Computed values

With DFT (r2SCAN), we obtain for tetragonal Nb₂FeNiSn₂ [I4̄2d, #122] a refractive index for light polarized perpendicular to the c axis of 4.909 and a refractive index for light polarized along the c axis of 4.955.

With DFT (r2SCAN), we obtain for LiC5H3O2N4·2H2O [P1] a refractive index for light polarized at θ = 76° from z and φ = 42° from x of 1.423, a refractive index for light polarized at θ = 28° from z and φ = 159° from x of 1.742 and a refractive index for light polarized at θ = 66° from z and φ = −54° from x of 1.784.

With r2SCAN and r2SCAN+rVV10, we obtain for tetragonal Mg₂HgZn₂Se₅ [I4̄m2, #119] a refractive index for light polarized perpendicular to the c axis of 2.485 and a refractive index for light polarized along the c axis of 2.401.

Calculations on MgHgSn2P4 [I-4] with r2SCAN and r2SCAN+rVV10 yield a refractive index for light polarized perpendicular to the c axis of 3.237 and a refractive index for light polarized along the c axis of 3.239.